Computed values

We ran RPBE ΔSCF on r2SCAN+rVV10 geometries on a surface W atom (bonded to 10 W, and to Si and I of the adsorbate; 0.1 Å above the adsorbate-free surface's top heavy atom; one of 2 alike) beside reacted SiH2I2 (split into SiH2 (on W) and 2 × I (on W)) on bare W(110) (coverage 0.88 per nm²) (remark: its lab check passed, but had no case like this; other products may be lower) and found that its W 4f7/2 core-level binding energy relative to E_F (calibrated against one experimental peak) is 31.26 eV and its W 4f7/2 BE shift from the substrate signal is -0.13 eV.